Simulation summary

Task: estimate the transition-state theory on rev-vdW-DF2//r2SCAN+rVV10 result for (cyclopentadienyl)tris(dimethylamido)hafnium adsorbed on a full inhibitor layer of butyltrihydroxysilane (bound by Si(nBu)(OH)3 + H* → SiC4H11O2* + H2O; 2.8 per nm²) on amorphous SiO2 with 4.1×10¹⁴ OH/cm² (1.45 nm² cell) (remark: not checked against measurements; one patch of a glass that a learned potential made; the slab has a lower form; with estimated vibrations).
Answer: Arrhenius activation energy of molecular desorption (250 °C) 0.76 eV, log10 of the rate constant of molecular desorption in s⁻¹ (150 °C) 10.0, log10 of the rate constant of molecular desorption in s⁻¹ (250 °C) 11.8 and log10 of the rate constant of molecular desorption in s⁻¹ (350 °C) 12.9

Task: estimate the transition-state theory on rev-vdW-DF2//r2SCAN+rVV10 result for MoO2Br2 adsorbed on a full inhibitor layer of acetylacetone (enol) (bound by Hacac + NH2* → C5H7O2* + NH3; 3.4 per nm²) on a-Si3N4 with 4.3 NH2/nm² and 4.3 NH/nm² (1.16 nm² cell) (remark: not checked against measurements; one patch of a glass that a learned potential made; the slab has a lower form; with estimated vibrations).
Answer: Arrhenius activation energy of molecular desorption (400 °C) 0.78 eV, log10 of the rate constant of molecular desorption in s⁻¹ (250 °C) 9.7, log10 of the rate constant of molecular desorption in s⁻¹ (400 °C) 11.4 and log10 of the rate constant of molecular desorption in s⁻¹ (550 °C) 12.4

Task: estimate the transition-state theory on rev-vdW-DF2//r2SCAN+rVV10 result for HfI4 adsorbed on a full inhibitor layer of bis(dimethylamino)dimethylsilane (bound by SiMe2(NMe2)2 → SiC4H12N* + C2H6N*; 1.3 per nm²), less one molecule per cell, on clean tungsten (110) surface (1.48 nm² cell) (remark: not checked against measurements; with estimated vibrations).
Answer: Arrhenius activation energy of molecular desorption (250 °C) 3.92 eV, log10 of the rate constant of molecular desorption in s⁻¹ (150 °C) -27.9, log10 of the rate constant of molecular desorption in s⁻¹ (250 °C) -19.0 and log10 of the rate constant of molecular desorption in s⁻¹ (350 °C) -12.9